Computed values

When tetragonal PdCuTi₄ (#123) is calculated with PBE, the mass density is 5.441 g/cm³, the avg. NN distance r_NN is 2.603 angstrom, the lattice parameter along the a axis is 4.397 angstrom, the lattice parameter c is 5.707 angstrom and the avg. NN distance at the Ti site (10 neighbors) is 2.863 angstrom.

We ran PBE+D3(BJ) on hexagonal NbPCl (#187) and found that its lattice parameter along the a axis is 3.254 angstrom, its lattice parameter c is 24.07 angstrom, its mass density is 4.796 g/cm³, its avg. NN distance r_NN is 2.497 angstrom, its shortest bond length from Nb to its first coordination sphere is 2.432 angstrom and its distance from niobium to the furthest atom in its first coordination sphere is 2.547 angstrom.

We ran optB88-vdW on tetragonal HfGeN₂ (#123) and found that its atomic volume is 12 Å^3/atom.

We ran PBEsol on tetragonal ordered AlP₀.₅As₀.₅ (#115) (under uniaxial strain of -1% in the [110] direction) and found that its lattice parameter along the a axis is 3.930 angstrom, its lattice parameter c is 11.18 angstrom, its mass density is 3.075 g/cm³, its avg. NN distance r_NN is 2.404 angstrom, its shortest bond length from P to its first coordination sphere is 2.382 angstrom and its distance from phosphorus to the furthest atom in its first coordination sphere is 2.382 angstrom.

When Ag2H6SeSO10 (P1) is calculated with r2SCAN, the ΔH_f is -0.9 eV per atom.

We ran PBEsol on trigonal ordered Ga₀.₅Al₀.₅N (#156) (+1.5% equibiaxial strain in (10-10)) and found that its E_strained − E_unstrained is 5.828 meV/atom and its average in-plane stress (tensile positive) is 5.713 GPa.

When trigonal Zr₂Ta₂TiSe₁₀ (#156) is calculated with vdW-DF-cx, the atomic volume is 23 Å^3/atom.

When cubic nickel (#225) is calculated with PBEsol, the net spin moment is 0.6 Bohr magnetons per atom. Experimentally, it has a saturation moment per atom of 0.62 μB (ground state).

We ran PBE on orthorhombic titanium monosilicide (#65) (uniaxial strain ∥ [001]: -2.4%, transverse dimensions constant) and found that its avg. NN distance r_NN is 2.601 angstrom, its shortest bond length from Ti to its first coordination sphere is 2.601 angstrom and its distance from titanium to the furthest atom in its first coordination sphere is 2.814 angstrom.

We ran MACE-MPA-0 (machine-learned potential) on TaWN2 (Pmm2) and found that its lowest ω_opt(Γ) (< 0 if imaginary) is 118.6 cm^-1.

When phenacite-type germanium(IV) nitride is calculated with PBEsol, the ΔH_f is -0.2 eV per atom. Measurements on Ge3N4 (phase not stated) find a formation enthalpy of -61.9 kJ/mol, or -0.0917 eV/atom (298 K).

We ran PBE+D3(BJ) on cubic Li3Bi (Fm-3m) (remark: without LO-TO splitting) and found that its highest phonon wavenumber at q = 0 (without LO–TO splitting) is 344 cm^-1.